DFT results

Within HSE06 on r2SCAN geometries, an O atom (neighbours Ga at 1.88 Å (which has 4 O), Ga at 1.91 Å (4 O), Zn at 1.97 Å (3 O); 5.93 Å from the defect) at an O vacancy holding one H (charge 0; as H on metal; the missing O was bonded to 2 Ga and 2 Zn; nearest metals Zn at 1.8 Å, Zn at 2.2 Å, Ga at 2.7 Å, Ga at 3.1 Å and Ga at 3.4 Å) in a-InGaZnO (In:Ga:Zn = 1:3:6) (remark: not checked against measurements; a learned potential made the glass; this form is never the stable one in HSE06) is found to have a ¹⁷O isotropic hyperfine coupling constant of -94.0 MHz, a smallest-magnitude ¹⁷O A-tensor principal component of -84.0 MHz, a ¹⁷O HFC tensor principal value of intermediate magnitude of -84.0 MHz and a largest-magnitude principal value of the ¹⁷O hyperfine tensor of -115 MHz.
An O atom (neighbours Ga at 1.88 Å (which has 4 O), Zn at 1.92 Å (4 O), Ga at 1.94 Å (4 O), Ga at 2.34 Å (5 O); 2.44 Å from the defect) at an O vacancy holding two H (charge +1; as two H on metals; the missing O was bonded to 2 In and 2 Zn; nearest metals In at 2.0 Å, In at 2.2 Å, Zn at 2.2 Å, Zn at 2.3 Å and Ga at 3.4 Å) in amorphous InGaZnO4 of low density (5.24 g/cm³) was studied in HSE06 on r2SCAN geometries (remark: a learned potential made the glass; this form is never the stable one in HSE06), where its ¹⁷O isotropic hyperfine coupling constant equals -20.4 MHz, its smallest-magnitude ¹⁷O A-tensor principal component equals -2.7 MHz, its ¹⁷O HFC tensor principal value of intermediate magnitude equals -3.1 MHz and its largest-magnitude principal value of the ¹⁷O hyperfine tensor equals -55.3 MHz.
Within r2SCAN, an O atom (neighbours Zn at 1.92 Å (which has 4 O), Zn at 1.94 Å (4 O), In at 2.05 Å (3 O); 2.83 Å from the defect) at an O vacancy (charge +1; the missing O was bonded to 2 In and 2 Zn; nearest metals In at 1.8 Å, In at 2.3 Å, Zn at 2.5 Å, Zn at 2.9 Å and Zn at 2.9 Å) in amorphous In-Zn oxide (In:Zn = 1:3) (remark: not checked against measurements; a learned potential made the glass; it may ionize in a larger cell; this form is never the stable one in HSE06) is found to have a ¹⁷O isotropic hyperfine coupling constant of -68.0 MHz, a smallest-magnitude ¹⁷O A-tensor principal component of -49.0 MHz, a ¹⁷O HFC tensor principal value of intermediate magnitude of -50.0 MHz and a largest-magnitude principal value of the ¹⁷O hyperfine tensor of -105 MHz.
An O atom (neighbours Zn at 1.86 Å (which has 3 O), In at 2.21 Å (6 O), In at 2.22 Å (5 O), In at 2.29 Å (5 O); 2.74 Å from the defect) at an O vacancy (charge +1; the missing O was bonded to 3 In and 1 Zn; nearest metals In at 2.0 Å, Zn at 2.1 Å, In at 2.3 Å, In at 2.3 Å and In at 3.7 Å) in a-InGaZnO (In:Ga:Zn = 2:1:1) was studied in r2SCAN (remark: not checked against measurements; a learned potential made the glass; it may ionize in a larger cell; this form is never the stable one in HSE06), where its ¹⁷O isotropic hyperfine coupling constant equals -77.0 MHz, its smallest-magnitude ¹⁷O A-tensor principal component equals -68.0 MHz, its ¹⁷O HFC tensor principal value of intermediate magnitude equals -68.0 MHz and its largest-magnitude principal value of the ¹⁷O hyperfine tensor equals -96.0 MHz.
Within LAK on r2SCAN geometries, an O atom (neighbours Ga at 1.82 Å (which has 3 O), Zn at 1.95 Å (5 O), Zn at 1.96 Å (4 O); 3.78 Å from the defect) at interstitial H (charge 0; as a hydroxyl; nearest metals Ga at 2.4 Å, Zn at 2.5 Å, Ga at 2.6 Å, Zn at 2.7 Å and Zn at 2.8 Å) in amorphous Ga-Zn oxide (Ga:Zn = 1:2) (remark: not checked against measurements; a learned potential made the glass; this form is never the stable one in HSE06) is found to have a ¹⁷O isotropic hyperfine coupling constant of -73.0 MHz, a smallest-magnitude ¹⁷O A-tensor principal component of -60.0 MHz, a ¹⁷O HFC tensor principal value of intermediate magnitude of -60.0 MHz and a largest-magnitude principal value of the ¹⁷O hyperfine tensor of -100 MHz.
Within HSE06 on r2SCAN geometries, an O atom (neighbours Zn at 2.09 Å (which has 5 O), Zn at 2.14 Å (5 O), In at 2.22 Å (6 O), In at 2.25 Å (5 O); 2.76 Å from the defect) at an O vacancy holding one H (charge 0; as H on metal; the missing O was bonded to 3 In; nearest metals In at 2.0 Å, In at 2.0 Å, In at 2.7 Å, In at 3.4 Å and In at 3.5 Å) in amorphous In-Zn oxide (In:Zn = 2:1) (remark: not checked against measurements; a learned potential made the glass; it may ionize in a larger cell; this form is never the stable one in HSE06) is found to have a ¹⁷O isotropic hyperfine coupling constant of -40.3 MHz, a smallest-magnitude ¹⁷O A-tensor principal component of -31.1 MHz, a ¹⁷O HFC tensor principal value of intermediate magnitude of -31.6 MHz and a largest-magnitude principal value of the ¹⁷O hyperfine tensor of -58.3 MHz.
An O atom (neighbours Ga at 1.85 Å (which has 5 O), Zn at 2.06 Å (5 O), In at 2.11 Å (4 O), In at 2.20 Å (6 O); 3.52 Å from the defect) at an O vacancy holding one H (charge 0; as H on metal; the missing O was bonded to 3 In; nearest metals In at 2.0 Å, In at 2.1 Å, In at 2.1 Å, Ga at 3.5 Å and In at 3.8 Å) in amorphous In-Ga-Zn oxide (In:Ga:Zn = 3:1:1) was studied in LAK on r2SCAN geometries (remark: not checked against measurements; a learned potential made the glass; it may ionize in a larger cell; this form is never the stable one in HSE06), where its ¹⁷O isotropic hyperfine coupling constant equals -103 MHz, its smallest-magnitude ¹⁷O A-tensor principal component equals -88.0 MHz, its ¹⁷O HFC tensor principal value of intermediate magnitude equals -88.0 MHz and its largest-magnitude principal value of the ¹⁷O hyperfine tensor equals -133 MHz.
An O atom (neighbours Ga at 1.83 Å (which has 4 O), Zn at 1.96 Å (3 O), In at 2.08 Å (6 O); 3.22 Å from the defect) at an O vacancy (charge +1; the missing O was bonded to 1 In, 1 Ga and 2 Zn; nearest metals Zn at 1.9 Å, Zn at 1.9 Å, Ga at 2.0 Å, In at 2.4 Å and In at 3.3 Å) in a-InGaZnO (In:Ga:Zn = 2:3:1) was studied in r2SCAN (remark: not checked against measurements; a learned potential made the glass; the structure isn't a minimum in HSE06; this form is never the stable one in HSE06), where its ¹⁷O isotropic hyperfine coupling constant equals -57.1 MHz, its smallest-magnitude ¹⁷O A-tensor principal component equals -48.1 MHz, its ¹⁷O HFC tensor principal value of intermediate magnitude equals -48.2 MHz and its largest-magnitude principal value of the ¹⁷O hyperfine tensor equals -74.8 MHz.